DFT results

compound; case; functional; remark; BDE(0 K) [eV]
gas-phase dissociation Sn(OEt) → Sn + OEt; -; CCSD(T)//ωB97X-D3(BJ); "not checked against measurements; an atom's spin-orbit lowering may be too small; a structure keeps a stray imaginary mode"; 3.19
Ru(C4H6)(CO) + CO dissociation channel of the isolated Ru(C4H6)(CO)2 molecule; ligand: butadiene; ωB97M-V//ωB97X-D3(BJ); not checked against measurements; 1.74
Br atom loss from gaseous GeF2Br to form GeF2; -; PBE0-D3(BJ)//ωB97X-D3(BJ); not checked against measurements; 1.23
the gas-phase dissociation CoOBr → CoBr + O; -; ωB97M-V//ωB97X-D3(BJ); "not checked against measurements; unsure, as CCSD(T) disagrees"; 3.79
gas-phase dissociation SeMe(NHMe) → SeMe + NHMe; -; B2GP-PLYP-D3(BJ)//ωB97X-D3(BJ); not checked against measurements; 2.18
H atom loss from gaseous InH(OH) to form In(OH); -; ωB97M-V//ωB97X-D3(BJ); not checked against measurements; 0.90
gas-phase dissociation GeMe3(SiMe3) → GeMe2(SiMe3) + CH3; -; PBE0-D3(BJ)//ωB97X-D3(BJ); not checked against measurements; 3.18
gas-phase dissociation Ta(iPr)Cl4 → Ta(iPr)Cl3 + Cl; -; B2GP-PLYP-D3(BJ)//ωB97X-D3(BJ); not checked against measurements; 3.94